First-principles data

According to HSE06, a neutral V_Hf center (site 2 of 2) in Hf₂CSn (R3m, #160) (calculated in a cell of 28 atoms) has a density of states within about 0.4 eV of the Fermi energy of 0.279 states/eV per atom.
According to BEEF-vdW, Al substituting for Ge (next to 4 Ir and 2 Pt) in Ir3PtGe4 (Pm) (1 in 16) has a density of states within about 0.4 eV of the Fermi energy of 0.390 states/eV per atom.
At the PBEsol+SOC level, Cd substituting for Al in ZrCu4Al (F-43m) (25% Cd) shows a density of states within about 0.4 eV of the Fermi energy of 0.482 states/eV per atom.
According to r2SCAN, V₃Co₇ (C2/m, #12) has a density of states within about 0.4 eV of the Fermi energy of 0.896 states/eV per atom.